First-principles data

- GaGeSe [R-3m, #166], temperature: 300, carriers: electrons, doping: 19: DFT (r2SCAN) P-wave modulus (AMSET input) 52 GPa
- 2H β-gallium monoselenide, temperature: 300, carriers: holes, doping: 19: strained cells' stresses (r2SCAN+rVV10) P-wave modulus (AMSET input) 58 GPa
- InAlO3 [P63/mmc, #194], temperature: 300, carriers: electrons, doping: 19: DFT (r2SCAN) P-wave modulus (AMSET input) 339 GPa
- Bi2OS2 [P4/nmm, #129], temperature: 300, carriers: electrons, doping: 19: strained cells' stresses (r2SCAN+D4) P-wave modulus (AMSET input) 110 GPa